Q: What does TASK on r2SCAN+rVV10 geometries give for a short-circuited Ir(111)/Hf0.5Zr0.5O2(111)/Ir(111) capacitor with the film in the ferroelectric Pca2_1 phase (6 cation planes thick, ordered alloy, fcc Ir strained to fit the film, abrupt single-domain model, polarization counted from cubic fluorite, with 1/2 O added and 1/2 H added for each outermost cation at its top interface, polarized away from the top interface) (remark: the same calculation in HSE06 missed its lab check)?
A: The electron SBH at the interface on the tail side of the polarization vector is 3.09 eV, the electron SBH at the interface on the head side of the polarization vector is 2.76 eV, the hole Schottky barrier height with polarization pointing away from the interface is 2.24 eV and the depth of the valence-band maximum below the electrode Fermi level (P toward the interface) is 2.56 eV.

Q: What does spin-polarized r2SCAN+rVV10 on geometries relaxed without spin give for a shorted capacitor of polar (Pca21) Hf0.5Zr0.5O2 (001) between W(110) electrodes (8 cation planes thick, ordered alloy, bcc W strained to fit the film, abrupt single-domain model, polarization counted from cubic fluorite, with V in place of all the outermost cations and 1/2 O added for each outermost cation at its top interface, polarized toward the top interface) (remark: the same calculation in HSE06 missed its lab check; sensitive to spin)?
A: The electron SBH at the interface on the tail side of the polarization vector is 1.61 eV, the electron SBH at the interface on the head side of the polarization vector is 2.90 eV, the hole Schottky barrier height with polarization pointing away from the interface is 3.02 eV and the depth of the valence-band maximum below the electrode Fermi level (P toward the interface) is 1.73 eV.

Task: estimate the PBEsol on r2SCAN+rVV10 geometries result for a short-circuited Mo(110)/wurtzite Al0.67Sc0.33N(0001)/Mo(110) capacitor (8 cation planes thick, ordered alloy with zigzag chains of the rarer cation, bcc Mo strained to fit the film, single domain, with 1/3 F added for each outermost cation at its top interface, polarized away from the top interface) (remark: the same calculation in HSE06 missed its lab check; an interface reacted).
Answer: electron SBH at the interface on the tail side of the polarization vector 0.85 eV, electron SBH at the interface on the head side of the polarization vector 1.12 eV, hole Schottky barrier height with polarization pointing away from the interface 1.92 eV and depth of the valence-band maximum below the electrode Fermi level (P toward the interface) 1.64 eV

Task: estimate the TASK on r2SCAN+rVV10 geometries result for an MFM capacitor at V = 0 (film: Pca21 ZrO2 (001), both electrodes: Mo (110)) (10-cation-plane slab, molybdenum in the bcc structure strained in plane to fit the ferroelectric, abrupt interfaces, no domain walls, polarization taken relative to the cubic CaF2-type phase) (remark: the same calculation in HSE06 missed its lab check).
Answer: electron SBH at the interface on the tail side of the polarization vector 1.71 eV, electron SBH at the interface on the head side of the polarization vector 1.69 eV, hole Schottky barrier height with polarization pointing away from the interface 3.40 eV and depth of the valence-band maximum below the electrode Fermi level (P toward the interface) 3.42 eV

Task: estimate the HSE06 band edges on the r2SCAN+rVV10 line-up result for an MFM capacitor at V = 0 (film: Pca21 ZrO2 (111), both electrodes: Ru (0001)) (6 cation planes thick, hcp Ru strained to fit the film, abrupt single-domain model, polarization counted from cubic fluorite, with 1/2 O removed for each outermost cation at its top interface, polarized toward the top interface) (remark: this method missed its lab check).
Answer: electron SBH at the interface on the tail side of the polarization vector 1.97 eV, electron SBH at the interface on the head side of the polarization vector 1.83 eV, hole Schottky barrier height with polarization pointing away from the interface 3.56 eV and depth of the valence-band maximum below the electrode Fermi level (P toward the interface) 3.69 eV

Task: estimate the RPBE on r2SCAN+rVV10 geometries result for an MFM capacitor at V = 0 (film: Pca21 HfO2 (111), both electrodes: Ru (0001)) (6 cation planes thick, hcp Ru strained to fit the film, abrupt single-domain model, polarization counted from cubic fluorite, with 1 O removed for each outermost cation at its top interface, polarized away from the top interface) (remark: the same calculation in HSE06 missed its lab check).
Answer: electron SBH at the interface on the tail side of the polarization vector 1.74 eV, electron SBH at the interface on the head side of the polarization vector 2.13 eV, hole Schottky barrier height with polarization pointing away from the interface 2.82 eV and depth of the valence-band maximum below the electrode Fermi level (P toward the interface) 2.43 eV

Task: estimate the PBEsol on r2SCAN+rVV10 geometries result for a shorted metal-ferroelectric-metal structure of Pca2_1 Hf0.5Zr0.5O2(001) with Ti-terminated TiN(111) as top and bottom electrodes (8 cation planes thick, ordered alloy, rock-salt TiN strained to fit the film, abrupt single-domain model, polarization counted from cubic fluorite, with Nb in place of all the outermost cations and 1/2 O added for each outermost cation at its top interface, polarized away from the top interface) (remark: the same calculation in HSE06 missed its lab check; the film became distorted at an interface).
Answer: electron SBH at the interface on the tail side of the polarization vector 1.43 eV, electron SBH at the interface on the head side of the polarization vector 0.25 eV, hole Schottky barrier height with polarization pointing away from the interface 2.58 eV and depth of the valence-band maximum below the electrode Fermi level (P toward the interface) 3.75 eV

Q: What does HSE06 band edges on the r2SCAN+rVV10 line-up give for a shorted metal-ferroelectric-metal structure of Pca2_1 Hf0.5Zr0.5O2(001) with O-terminated IrO2(100) as top and bottom electrodes (8 cation planes thick, ordered alloy, rutile IrO2 strained to fit the film, abrupt single-domain model, polarization counted from cubic fluorite, with 1/2 O added and 1/2 H added for each outermost cation at its top interface, polarized toward the top interface) (remark: this method missed its lab check; sensitive to spin)?
A: The electron SBH at the interface on the tail side of the polarization vector is 4.04 eV, the electron SBH at the interface on the head side of the polarization vector is 4.17 eV, the hole Schottky barrier height with polarization pointing away from the interface is 1.75 eV and the depth of the valence-band maximum below the electrode Fermi level (P toward the interface) is 1.61 eV.

Task: estimate the PBEsol with a finer k-mesh on r2SCAN+rVV10 geometries result for a shorted capacitor of wurtzite Al0.75Y0.25N (0001) between Hf-ended HfN(111) electrodes (8 cation planes thick, ordered alloy with zigzag chains of the rarer cation, rock-salt HfN strained to fit the film, abrupt single-domain model) (remark: the same calculation in HSE06 missed its lab check).
Answer: electron SBH at the interface on the tail side of the polarization vector 0.36 eV, electron SBH at the interface on the head side of the polarization vector 0.84 eV, hole Schottky barrier height with polarization pointing away from the interface 2.37 eV and depth of the valence-band maximum below the electrode Fermi level (P toward the interface) 1.89 eV